DFT results

Crystal, System, Theory, Remark, ΔE_B(In 3d) with respect to the pristine-film In average [eV]
amorphous InGaZnO4 (cooled at 270 K/ps), "In atom (with a share of the trapped electrons; neighbours O at 2.12, 2.13, 2.14 and 2.18 Å; nearest metal In at 3.08 Å; 1.67 Å from the defect) at an O vacancy (charge 0; the missing O was bonded to 2 In and 1 Ga; nearest metals In at 1.7 Å, In at 1.8 Å, Ga at 2.4 Å, Ga at 3.5 Å and In at 3.7 Å)", r2SCAN ΔSCF, not checked against measurements; a learned potential made the glass; includes a lasting rearrangement of the glass, -0.17